Calculated properties

Crystal	Space group	Theory	Result
triclinic Mn₂₃FeO₃₂	#2	r2SCAN+U	Fe-site Vzz 7.35 ×10²¹ V/m²; electric field gradient asymmetry η at the iron nucleus 0.68
Pd8Ge2As	C2/m	r2SCAN meta-GGA	Ge-site Vzz -1.77 ×10²¹ V/m²; electric field gradient asymmetry η at the germanium nucleus 0.63; abs(CQ) for Ge 8.39 MHz; highest Ge NQR frequency 1.35 MHz; As-site Vzz 2.10 ×10²¹ V/m²; electric field gradient asymmetry η at the arsenic nucleus 0.70